{"formula": "CH3CH2CH2CH(ads) → CH3CH2CH2C(ads) + H(ads) on Al3Sc(111) with mixed Al/Sc termination", "xc": "rev-vdW-DF2", "C-H distance in the transition state (breaking bond) [Å]": 1.71, "magnitude of the transition state's imaginary frequency (rigid slab) [cm-1]": 1001, "net Bader charge on the adsorbate in the transition state [e]": -1.95, "zero-point correction to the forward barrier [eV]": -0.17}
{"formula": "melt-quenched amorphous InGaZnO4 (quench rate 3 K/ps)", "case": "O atom (bonded to 2 In, 1 Ga and 1 Zn; 2.63 Å from the defect) at an O vacancy (charge +2; the missing O was bonded to 1 In, 1 Ga and 2 Zn; nearest metals Ga at 1.9 Å, In at 2.1 Å, Zn at 2.5 Å, Zn at 2.5 Å and In at 3.7 Å)", "xc": "LAK on r²SCAN geometries", "remark": "such values missed their lab check; a learned potential made the glass; the sign means little, as η is near 1", "quadrupole coupling C_Q of ¹⁷O [MHz]": 3.25}
{"formula": "HNMe2 adsorbed on bare anatase TiO2(101)", "case": "0.86 intact molecules per nm²", "xc": "ωB97M-V//r²SCAN+rVV10", "adsorption energy (negative if bound) [eV]": -1.54}
{"formula": "non-crystalline Si3N4 with 4.3 surface NH2 and 4.3 surface NH per square nanometer", "case": "reaction Mo(CO)6 → MoC6O6(NH2)* (in which the surface's Si-N bond parts, with what it took from the surface in brackets) at a full inhibitor layer of methanesulfonic acid (bound by MeSO3H + NH2* → CH3SO3* + NH3; 3.4 per nm²), less one molecule per cell,, lateral cell area 1.16 nm², under 10 Pa of gas", "xc": "transition-state theory on rev-vdW-DF2//r²SCAN+rVV10", "remark": "not checked against measurements; its edge-sharing tetrahedra may be unusually reactive; one patch of a glass that a learned potential made; the slab has a lower form; with estimated vibrations", "log10 of the rate constant of the reaction from the adsorbed state in s⁻¹ (250 °C)": -8.0}
{"formula": "w-GaN:La with La at 33.3% of cation sites", "case": "(0001) film, +2% epitaxial strain, one Ga32La16N48 SQS supercell, single-domain state", "xc": "r²SCAN+rVV10", "remark": "not checked against measurements", "piezoelectric constant e31 [C/m²]": -0.83, "piezoelectric constant e15 [C/m²]": -0.64, "piezoelectric constant e31,f of a clamped film [C/m²]": -1.61}
{"formula": "CH2C(OH)CHCO(ads) on Rh(111)", "xc": "detailed balance with unit sticking on rev-vdW-DF2", "remark": "this method missed its lab check on binding energies", "log10 of the desorption rate constant in s⁻¹ (200 °C)": -12.6, "log10 of the desorption rate constant in s⁻¹ (300 °C)": -6.9, "log10 of the desorption rate constant in s⁻¹ (400 °C)": -3.0}
{"formula": "alpha-Al2O3", "case": "Ge–vacancy defect pair (Ge_Al–V_O), charge 0, spin 1/2, about C1 symmetry, nucleus: O with 4 Al at 1.85 to 1.97 Å, 3.91 Å from the atom with the most spin", "xc": "HSE", "principal ¹⁷O hyperfine value (smallest in size) [MHz]": -46.3, "principal ¹⁷O hyperfine value (middle in size) [MHz]": -46.5, "principal ¹⁷O hyperfine value (largest in size) [MHz]": -62.2, "core-polarization part of the isotropic ¹⁷O hyperfine coupling [MHz]": 3.35}
{"formula": "the reaction CH2CHC* → CHCHC* + H* on Ru/Si-terminated CsCl-type RuSi(110)", "xc": "RPBE//rev-vdW-DF2", "remark": "not checked against measurements", "reaction energy (each species adsorbed separately) [eV]": 0.39}
{"formula": "gas-phase reaction WOCl4(PH3) → WOCl4 + PH3", "xc": "a collision-limit estimate on ωB97M(2)//PBE0-D3(BJ)", "remark": "not checked against measurements", "log10 of an upper bound on the high-pressure rate constant in s⁻¹ (200 °C)": 12.5}
{"formula": "BH3 adsorbed on Ru(0001), with a quarter layer of O in hcp hollows (2×2)", "case": "coverage 0.99 per nm², intact", "xc": "r²SCAN+rVV10", "remark": "at best metastable, as a reacted form is lower in r2SCAN+rVV10", "deformation energy of the surface [eV]": 0.29, "deformation energy of the adsorbate [eV]": 1.98, "interaction energy of the deformed adsorbate and surface [eV]": -4.67, "nonlocal dispersion term of the adsorption energy [eV]": -0.24, "zero-point energy change on adsorption [eV]": 0.06, "highest harmonic wavenumber of the adsorbate [cm-1]": 2553}
{"formula": "amorphous SiO2 with one OH group to six Si (modelled as Si36O75H6)", "case": "one NH3 molecule, at one cell's lowest site, centred 2.26 Å from the nearest atom of the undisturbed glass, closest contact N to H 1.55 Å", "xc": "r²SCAN on r²SCAN+rVV10 geometries", "remark": "not checked against measurements; the glass is a bond-switching model", "solution energy (from the free gas, negative if bound) [eV]": -0.69}
{"formula": "H2 adsorbed on Ir(111) precovered with 2.9 CH2CHCH2 per nm²", "case": "1.03 nm² cell", "xc": "r²SCAN+rVV10//rev-vdW-DF2", "remark": "the same calculation in rev-vdW-DF2 missed its lab check on clean surfaces", "adsorption energy (negative if bound) [eV]": -0.11, "change in adsorption energy from the clean surface (positive if weaker) [eV]": -0.06}
{"formula": "amorphous In-Ga-Zn oxide (In:Ga:Zn = 1:1:4)", "case": "O atom (neighbours Zn at 1.90 Å (which has 3 O), Ga at 1.93 Å (5 O), In at 2.16 Å (4 O); 2.15 Å from the defect) at an O vacancy (charge +2; the missing O was bonded to 1 In and 3 Zn; nearest metals In at 1.6 Å, Zn at 2.5 Å, Zn at 2.5 Å, Zn at 2.7 Å and Ga at 3.0 Å)", "xc": "r²SCAN ΔSCF", "remark": "not checked against measurements; a learned potential made the glass; without the cell's charged background, about 0.2 eV higher per unit of positive charge", "core-level O 1s binding-energy shift (relative to its element's mean in the defect-free film) [eV]": 0.33}
{"formula": "Si(100)-(2×1) with the dangling bond of every dimer atom saturated by one F", "case": "C atom (in C2H4O2; bonded to 2 O and C, and to Si of the surface) of reacted acetic acid (inserted into a surface Si-Si bond), coverage 0.85 × 10¹⁴ cm⁻²", "xc": "r²SCAN+rVV10", "remark": "other products may be lower", "shortest bond length C-O [Å]": 1.41, "longest bond length C-O [Å]": 1.43, "bond length C-C [Å]": 1.51, "bond length C-Si (to the surface) [Å]": 1.93, "height above the adsorbate-free surface's top heavy atom [Å]": 0.0}
{"formula": "amorphous In-Zn oxide (In:Zn = 1:3)", "case": "O atom (bonded to 1 In and 3 Zn; to 1 In and 4 Zn without the defect; 3.79 Å from the defect) at interstitial H (charge -1; as a hydroxyl; nearest metals In at 2.4 Å, Zn at 2.5 Å, Zn at 2.6 Å, Zn at 2.8 Å and Zn at 2.9 Å)", "xc": "LAK on r²SCAN geometries", "remark": "such values missed their lab check; a learned potential made the glass; it may ionize in a larger cell; metals trap two of the electrons, and in HSE06 such forms are almost never as stable as charge +1; includes a lasting rearrangement of the glass", "quadrupole coupling C_Q of ¹⁷O [MHz]": 1.98}
{"formula": "bare W(110)", "case": "reaction Ta(NMe2)5 → Ta(NMe2)4* + NMe2* (Ta(NMe2)5 = pentakis(dimethylamido)tantalum) at a full inhibitor layer of aniline (bound by aniline → C6H6N* + ½ H2; 2.0 per nm²), less one molecule per cell,, 1.48 nm² cell", "xc": "r²SCAN+rVV10", "Bader charge of the reacting W atom at the transition state [e]": 0.36, "Bader charge of the reacting Ta atom at the transition state [e]": 2.52, "Bader charge of the reacting N atom at the transition state [e]": -1.18}
{"formula": "gaseous B(OEt)2", "case": "name: diethoxoboron", "xc": "ωB97M-V//ωB97X-D3(BJ)", "B 2s share of the extra electron's orbital in the relaxed anion [%]": 38, "B 2p share of the extra electron's orbital in the relaxed anion [%]": 33, "O 2p share of the extra electron's orbital in the relaxed anion [%]": 10, "share of the extra electron's orbital in the relaxed anion that lies outside the free atoms' occupied shells [%]": 13, "root-mean-square radius of the extra electron's orbital in the relaxed anion [Å]": 1.8}
{"formula": "gaseous In(OEt)", "case": "name: ethoxoindium", "xc": "r²SCAN-D4//ωB97X-D3(BJ)", "remark": "not checked against measurements", "vertical ionization energy [eV]": 8.38, "adiabatic ionization energy [eV]": 8.14, "adiabatic electron affinity [eV]": 0.32, "anion vertical detachment energy [eV]": 0.38}
{"formula": "the reaction Ti(N(CH3)2)2(NH3)(Cp)* → Ti(N(CH3)2)2(NH2)(Cp)* + H* on N/Ti-terminated TiN(100)", "xc": "harmonic transition-state theory on optB88-vdW//rev-vdW-DF2", "remark": "the same calculation in rev-vdW-DF2 missed its lab check on barriers; the barrier may be too low, as DFT didn't follow the whole path", "log10 of the forward rate constant in s⁻¹ (200 °C)": 3.5, "log10 of the forward rate constant in s⁻¹ (300 °C)": 5.0, "log10 of the forward rate constant in s⁻¹ (400 °C)": 6.0, "log10 of the backward rate constant in s⁻¹ (300 °C, per site at unit coverages)": 0.3}
{"formula": "α-cristobalite SiO2(101) at a single-silanol coverage of 4.9 groups/nm²", "case": "etch step (*O)3SiCl + H2O(g) → (*O)2SiCl(OH) + *OH (H2O breaking the Si-O back bond), 1.63 nm² supercell", "xc": "r²SCAN+rVV10", "remark": "charges from the smooth valence density", "total Bader charge of the atoms that came from the gas (at the transition state) [e]": -0.06, "total Bader charge of the atoms that came from the gas (with the products adsorbed) [e]": -0.09}
{"formula": "the third transition state in the aqueous cleavage of the Ge-Sn bond of Ge(OH)3-SnH3 (a cluster model of GeSn) by F⁻", "case": "3 further explicit waters, etchant at 1 mol/L, associative path; at this point: Ge-O forms", "xc": "ωB97M-V/SMD//B3LYP-D4", "intrinsic atomic orbital charge on the central Ge [e]": 1.82, "intrinsic atomic orbital charge on the leaving Sn [e]": -0.21, "Ge-O Wiberg bond order (forming bond)": 0.07}
{"formula": "amorphous Ta2O5 with 4.7 OH per nm²", "case": "MoF6 adsorbed, 1.27 nm² cell", "xc": "transition-state theory on r²SCAN+rVV10", "remark": "not checked against measurements; includes a surface proton's move; one patch of a glass that a learned potential made; the slab has a lower form", "Arrhenius activation energy of molecular desorption (250 °C) [eV]": 1.54, "log10 of the prefactor of molecular desorption in s⁻¹ (250 °C)": 18.0, "log10 of the rate constant of molecular desorption in s⁻¹ (150 °C)": -0.4, "log10 of the rate constant of molecular desorption in s⁻¹ (250 °C)": 3.1, "log10 of the rate constant of molecular desorption in s⁻¹ (350 °C)": 5.5, "log10 of the rate constant of molecular desorption in s⁻¹ (450 °C)": 7.2}
{"formula": "gas-phase reaction S(NEt2)2 → S(NEt2) + NEt2", "xc": "a collision-limit estimate on PBE0-D3(BJ)", "remark": "not checked against measurements", "log10 of an upper bound on the high-pressure rate constant in s⁻¹ (200 °C)": 0.1, "log10 of an upper bound on the high-pressure rate constant in s⁻¹ (300 °C)": 3.6, "log10 of an upper bound on the high-pressure rate constant in s⁻¹ (400 °C)": 6.1}
{"formula": "SiMe3Cl adsorbed on bare monoclinic HfO2(-111)", "case": "0.76 intact molecules per nm²", "xc": "r²SCAN+rVV10", "remark": "at best metastable, as a reacted form is lower in r2SCAN+rVV10", "deformation energy of the surface [eV]": 0.15, "deformation energy of the adsorbate [eV]": 0.06, "interaction energy of the deformed adsorbate and surface [eV]": -1.08, "nonlocal dispersion term of the adsorption energy [eV]": -0.42}